Simulation summary

SnGeBi2Te5 [R3m], neutral vacant Bi site (site 2 of 2), 36-atom cell, from the pure elements; rev-vdW-DF2 (remark: doubtful: it includes the strain energy of another functional's geometry); defect formation enthalpy ΔH_f: 1.58 eV
Sc4IrAl3 [Pmmm], neutral antisite Sc on the Ir sublattice, 32-atom cell, from the pure elements; MS-B86bl (remark: doubtful: it includes the strain energy of another functional's geometry); defect formation enthalpy ΔH_f: 3.03 eV
SrPtCuAs2 [P4/nmm], neutral Cu interstitial, 30-atom cell, from the pure elements; r²SCAN; defect formation enthalpy ΔH_f: 1.83 eV
WMo3S6Te2 [Pm], neutral H at an interstitial site, 24-atom cell, from the pure elements; HSE06 (remark: doubtful: it includes the strain energy of another functional's geometry); defect formation enthalpy ΔH_f: 1.51 eV